Calculated properties

| formula | symmetry | method | density of states within about 0.4 eV of the Fermi energy [states/eV per atom] |
|---|---|---|---|
| Ba4RhP | P-1 | LDA | 0.593 |